Calculated properties

1. Ir(111) + 0.25 ML O (fcc hollow, 2×2) + 23.6 F/nm², simulation cell with a 1.02 nm² cross-section parallel to the surface: r²SCAN+rVV10 (remark: a rebuilt layer, which a real surface needn't reach; from a provisional projection) ICOHP(F-Ir), mean for added F bonded to 1 Ir -4.90 eV, mean F-Ir bond order (ICOBI) for added F bonded to 1 Ir 0.61
2. Si-H bond oxidation by H₂O₂ with HCl in aqueous solution, SiH₂(GeH₃)-H cluster model of SiGe, 1 mol dm⁻³ preassociated etchant, 3 further water molecules treated explicitly, oxidation in one elementary step: PBE0-D3(BJ)/SMD//B3LYP-D4 (remark: this method missed its lab check) Gibbs energy of activation at 25 °C taken as the largest increase from the reactants or any preceding minimum 118.8 kJ mol⁻¹, log10 of the per-bond transition state theory rate in s⁻¹ at 25 °C with 1 M preformed etchant complex -8.0
3. GaMe3 adsorbed on amorphous Ta2O5 with 4.7 OH per nm², molecular adsorbate, areal density 0.79 nm⁻²: rev-vdW-DF2//r²SCAN+rVV10 (remark: not checked against measurements; one small patch, and a learned potential made the glass; the surface is metastable, as it has a lower form) energy of adsorption, negative when adsorption is favorable -0.93 eV
4. hydroxylated (1̄11) surface of monoclinic HfO₂ with 2.3 terminal and 2.3 bridging OH groups per nm², C atom (in C8H13HfO; bonded to H, 2 C and Hf; one of 4 alike) of the adsorbed product of the step O-H* + Hf(MeCp)2Me(OMe) → O-Hf(MeCp)Me(OMe)* + MeCpH, adsorbate coverage of 0.76 per nm²: r²SCAN ΔSCF on r²SCAN+rVV10 geometries (remark: not checked against measurements; the product may have lower forms) core-level C 1s binding-energy shift (relative to C bonded to H, 2 C and Hf in gaseous Hf(MeCp)2Me(OMe), a mean over 4 such atoms) -0.20 eV, initial-state part of the C 1s shift (relative to C bonded to H, 2 C and Hf in gaseous Hf(MeCp)2Me(OMe), a mean over 4 such atoms) 0.56 eV, final-state (screening) part of the C 1s shift (relative to C bonded to H, 2 C and Hf in gaseous Hf(MeCp)2Me(OMe), a mean over 4 such atoms) -0.76 eV
5. near-interface Ga dangling bond backed by three N, SiO₂ on the polar faces of GaN, 0.7 Å into the GaN from interface 1, the Ga face, (0001), of GaN against SiO2, total charge 0, reaction: among the atoms of Ga-H + HCl, a step that breaks Ga-H and O-H and forms Ga-Cl and H-H: r²SCAN + transition-state theory with a kT/h prefactor (remark: one path at one site in one model; a more direct path may be much lower; not checked against measurements) log10 kf (kf in s⁻¹, ZPE-corrected) at 125 °C 9.0, log10 kf (kf in s⁻¹, ZPE-corrected) at 400 °C 10.8, log10 k_−1 (k_−1 in s⁻¹, reverse step, ZPE-corrected) at 125 °C 6.4, log10 k_−1 (k_−1 in s⁻¹, reverse step, ZPE-corrected) at 400 °C 9.3
6. diffusion of Sn along the fcc Rh Σ5 (210)[001] symmetric tilt GB: RPBE (remark: the same calculation in r2SCAN missed its lab check) energy barrier for migration along [001] of the pair formed by Sn on a Rh site and a Rh vacancy 1.48 eV, energy barrier for migration along [12̄0] of the pair formed by Sn on a Rh site and a Rh vacancy 1.94 eV, Sn interstitial(cy) migration barrier along [001] 1.23 eV, Sn interstitial(cy) migration barrier along [12̄0] 1.69 eV
7. gallium zinc oxide (amorphous, 5 Ga per 1 Zn), Ga atom (bonded to 4 O; to 5 O without the defect; 2.04 Å from the defect) at an O vacancy holding two H (charge +2; as one H on metal and a hydroxyl; the missing O was bonded to 3 Ga; nearest metals Ga at 1.9 Å, Ga at 2.0 Å, Ga at 2.1 Å, Zn at 3.0 Å and Ga at 3.1 Å): HSE06 on r²SCAN geometries (remark: such values missed their lab check; a learned potential made the glass) C_Q (e²qQ/h) of ⁷¹Ga -22.8 MHz
8. additional Ar atom in a-W₂N, average over structural realizations: r2SCAN (remark: not checked against measurements; a site's energy may be too low, if the glass itself settled; a cell of the glass isn't fully settled; a most stable site has a host atom moved to another place, and a lower one may have been missed; a learned potential made the glass) zero-point correction to the solution energy at the most stable site (from Ar gas) 0.04 eV
9. Ru_Co substitutional defect at the Σ9 (221)/[11̄0] symmetric tilt GB in fluorite CoSi₂, solute concentration per unit boundary area: 2.36 nm⁻²: PBEsol + Landauer transport (remark: the same calculation in r2SCAN missed its lab check on pure metals' clean boundaries; may not be converged) added area-specific resistance vs. the undoped boundary -0.18 fΩ m², resistance–area product (RA) 1.71 fΩ m², mean electron reflectivity 58.4 %, G/A (Landauer) 0.3412 ×10¹⁵ S/m²
10. a single P adatom on Pt(111): transition-state theory on r²SCAN+rVV10 (remark: this method missed its lab check on barriers; the program warned about an electronic state) adatom hop rate per path along the easy diffusion direction at 25 °C 1700 s⁻¹, adatom hop rate per path along the easy diffusion direction at 100 °C 140000 s⁻¹, adatom hop rate per path along the easy diffusion direction at 250 °C 2.2e+07 s⁻¹, adatom hop rate per path along the easy diffusion direction at 400 °C 3.7e+08 s⁻¹
11. a Si dangling bond (backed by three O) with added SH near the interface of SiO2 on Si0.75Ge0.25(001) strained to Si, 3.6 Å into the amorphous SiO2 from interface 2: HSE06 (remark: one site in one model; the site was built around H, so may be tight; a lower structure may be missing; its depth differs with its charge; not checked against measurements) passivation reaction energy (negative if exothermic) exchanging atoms with orthorhombic S8 and H2 molecules (Fermi level at mid-gap of Si0.75Ge0.25) -2.64 eV, energy of passivation by H₂S with release of 1/2 H₂ (exothermic if negative), Fermi level at mid-gap of Si₀.₇₅Ge₀.₂₅ -2.22 eV
12. aqueous-phase scission of the gallium–oxygen bond in GaF₂(H₂O)-OGa(OH)₂(H₂O) (a molecular model for Ga₂O₃) by HCl, route starting with metal binding of the new group, in 1 M pre-associated etchant with 3 extra explicit solvent waters: PBE0-D3(BJ)/SMD//B3LYP-D4 (remark: this method missed its lab check; includes the metal's uptake of water; the metal may hold too few waters; forms with a further bridge, which can be much lower, were left out) Gibbs free energy of association of the separated reactants into the reactant complex at 25 °C -36.5 kJ mol⁻¹, free energy of the Ga–Cl bond-forming transition state TS1 relative to the isolated reactants at 25 °C -13.2 kJ mol⁻¹, ΔG(INT) relative to isolated reactants (bond unbroken, new metal-bound group other than H₂O, T = 25 °C) -41.3 kJ mol⁻¹, ΔG of TS2 vs. separated reactants (Ga–O cleavage, 25 °C) -11.8 kJ mol⁻¹
13. bare TiN(100), ordered monolayer of the thiol C6H5F9S (R-SH → RS* + ½ H2, R = 1H,1H,2H,2H-perfluorohexyl): optB88-vdW on rev-vdW-DF2 geometries (remark: this kind of calculation missed its lab check) surface density that minimises the energy per adsorbed molecule (2.8, 3.2 and 3.74 compared) 3.20 molecules/nm²
14. α-cristobalite SiO₂(101) with a single-silanol density of 4.9 nm⁻², band of the bend of OH bonded to Si (mixed with the Si-O stretch of OH bonded to Si; motion of the slab's own bonds; the lower in wavenumber of 2 such; one mode per cell) at the reacting site before the step O-SiMe3* + ZrCl4 → O-ZrCl3* + SiMe3Cl (earlier: SiMe3(NMe2) binds at O-H and loses NMe2 as HNMe2), cell covering 1.6 square nanometres: PBEsol (remark: not checked against measurements) integrated IR absorption intensity per cell, polarised along the surface normal 6.7 km/mol
15. pristine Cu₂O(111), C atom (bonded to H and 2 C; one of 3 alike) of intact adsorbed pyridine, adsorbate coverage of 0.81 per nm²: r²SCAN+rVV10 (remark: another termination may be more stable; the surface is metastable, as it has a lower form; includes a rearrangement of the slab) length of the C–H bond 1.08 angstrom, min. C-C bond distance 1.38 angstrom, d_max(C–C) 1.39 angstrom, Δz above the uppermost heavy atom of the adsorbate-free surface 3.3 angstrom
16. amorphous HfO2 on amorphous InGaZn4O7, In atom (bonded to 5 O at 2.07 to 2.25 Å; 3.3 Å from the defect's centre; 0.6 Å into the amorphous InGaZn4O7 from the interface) at an O vacancy (charge 0; 2.0 Å into the amorphous InGaZn4O7 from the interface) in a stack: r²SCAN ΔSCF on HSE06 geometries (remark: atoms' shifts narrowly missed their lab check; one small model of the interface; includes a wider rearrangement of the stack; atoms move off their sites) In 3d binding energy shift relative to the average inside the defect-free amorphous InGaZn₄O₇ 0.29 eV
17. the transition state of the gas-phase ligand exchange Co(CH2CHCH2)(CO)3 + SiCl4 → CoCl(CO)3 + SiCl3CH2CHCH2, triplet path, step 2 of 2: ωB97X-D3(BJ) abs(ν_imag) 56 1/cm, internuclear distance R(Co–Cl) of the additional bond between the two reactant fragments 2.79 angstrom, MBO(Co–Cl) for the additional bond between reactants 1 and 2 0.25, total Hirshfeld charge of the reactant 1 fragment 0.30 e, net unpaired spin population on the atoms from the first reactant 1.90
18. Ti2CN [I41/amd], F migration by the interstitial mechanism, at rest F takes a site of N and pushes that atom out, in the slowest direction, within the (001) plane: RPBE + harmonic transition-state theory on rescaled r²SCAN geometries and vibrations (remark: not checked against measurements; the lowest interstitial has a host atom off its site, which may take a high barrier to reach; in the undisturbed crystal it would dissolve less, bind to vacancies much more strongly and perhaps move faster; most of the impurity would be trapped at vacancies, so a measured diffusivity would be lower; reaching this path from the most stable site may cost more) log₁₀ D (D in m²/s) at 100 °C -39.3, log₁₀ D (D in m²/s) at 400 °C -25.2, log₁₀ D (D in m²/s) at 800 °C -18.6, diffusion activation energy Q (from the slope of the Arrhenius plot at 400 °C) 2.35 eV, log10 D0 (D0 in m²/s, T = 400 °C) -7.6
19. 4H-SiC, defect pair of nitrogen substituting for carbon and phosphorus substituting for carbon, ground-state configuration in each charge state: HSE06 (remark: its two charges lie on unlike sites or axes; a charge isn't stable at this strain; not checked against measurements) ε(+1/0) − E_VBM at +2% biaxial (001) strain 2.322 eV
20. β-Si₃N₄(0001) with NH₂ at 6.0 × 10¹⁴ cm⁻² and NH at 6.0 × 10¹⁴ cm⁻², reaction N-H* + ZnMe2 → N-ZnMe* + CH4 (first ligand exchange), calculated in a cell of 1.50 square nanometers: HSE06-D3(BJ)//r²SCAN+rVV10 with a CCSD(T) cluster correction (remark: not checked against measurements) adsorption energy E_ads of the reactant (negative = exothermic) -0.69 eV, E_rxn (non-interacting reactants to non-interacting products) -0.93 eV, ΔE (separated reactants → adsorbed products, before desorption) -1.10 eV, desorption energy of the gas-phase product 0.17 eV
21. a shorted capacitor of wurtzite Al0.86B0.14N (0001) between Ta(111) electrodes, 8 cation planes thick, ordered alloy with zigzag chains of the rarer cation, bcc Ta strained to fit the film, single domain, planes counted from the interface that the polarization points away from: r²SCAN+rVV10 (remark: not checked against measurements; an electrode reconstructed; an interface reacted) N(EF) in cation plane 7 0.0049 per eV per cation, N(EF) in cation plane 8 0.029 per eV per cation
22. ordered In₀.₇₅Al₀.₂₅As [P4̄3m], iridium substituting for aluminum, ordered alloy: DD-RSH-CAM (remark: spin-orbit coupling matters here, and is left out; less sure for a partly filled d or f shell; a charge may not be stable) ε(2+/+) − Ev 0.28 eV, Ec − ε(2+/+) 0.87 eV
23. beta-Ga₂O₃ [C2/m], mercury substituting for gallium, charge +1, spin 1, on the Ga site with 6 O at a mean 2.00 Å, about Cs symmetry, nucleus: O with 3 Ga at 1.89 to 2.08 Å and 1 Hg at 2.20 Å, 2.2 Å from the atom with the most spin, mean of 2 alike: DD-PBE0 on HSE06 geometries a_iso(¹⁷O) -21.9 MHz, electron–nuclear dipolar coupling constant T for ¹⁷O (A∥ = A_iso + 2T) -16.7 MHz, CQ(¹⁷O) -3.09 MHz, integrated spin magnetization in the atom's Voronoi volume 0.189 electrons
24. B3-type Al₀.₇₅Sc₀.₂₅N with cation-site occupancies of 2.08% Mg and 2.08% Zr, zero pressure, one Al₃₄Sc₁₂ZrMgN₄₈ SQS: r²SCAN+rVV10 effective CN of Al 4.0, mean bond length around Al 1.908 angstrom, effective CN of Sc 4.0, mean bond length around Sc 2.067 angstrom, effective CN of Mg 4.0, mean bond length around Mg 2.052 angstrom